First-principles data

Task: estimate the r2SCAN+rVV10 result for BaDy2S4 in Pnma (at 600 K).
Answer: median free path (heat carriers) 21 nm, median speed (heat carriers) 2.3 km/s and median lifetime (heat carriers) 8.8 ps

Q: What does r2SCAN+rVV10 give for Sr₂SiTe₂S₂ in P2₁/m (T = 600 K)?
A: The median free path (heat carriers) is 9.2 nm, the median speed (heat carriers) is 1.9 km/s and the median lifetime (heat carriers) is 4.3 ps.

Task: estimate the r2SCAN meta-GGA result for α-ZnP2O6 in C2/c (at 300 K).
Answer: median free path (heat carriers) 8.0 nm, median speed (heat carriers) 3.2 km/s and median lifetime (heat carriers) 2.6 ps

Task: estimate the r2SCAN meta-GGA result for BeSnN₂ in Pna2₁ (T = 600 K).
Answer: median free path (heat carriers) 37 nm, median speed (heat carriers) 3.4 km/s and median lifetime (heat carriers) 10 ps

Q: What does r2SCAN+U give for VP2O7 in Fdd2 (at 300 K)?
A: The median free path (heat carriers) is 7.5 nm, the median speed (heat carriers) is 2.7 km/s and the median lifetime (heat carriers) is 2.8 ps.

Q: What does r2SCAN meta-GGA give for BaSn(PO₄)₂ in P3̄ (T = 600 K)?
A: The median free path (heat carriers) is 4.5 nm, the median speed (heat carriers) is 2.5 km/s and the median lifetime (heat carriers) is 1.9 ps.

Q: What does r2SCAN meta-GGA give for Al₄GeS₇ in Pmn2₁ (T = 300 K)?
A: The median free path (heat carriers) is 1.5 nm, the median speed (heat carriers) is 1.4 km/s and the median lifetime (heat carriers) is 1.1 ps.

Q: What does r2SCAN+U give for Ba4CoRe2O12 in R-3m (at 600 K)?
A: The median free path (heat carriers) is 7.7 nm, the median speed (heat carriers) is 2.3 km/s and the median lifetime (heat carriers) is 3.3 ps.